DFT results

## Na5Sr4Nb7O24 (R3)
r2SCAN results
calculated density: 4.88 g/cm3
decomposition energy (negative if stable): 17 meV atom⁻¹
atomization energy per atom: 6.06 eV atom⁻¹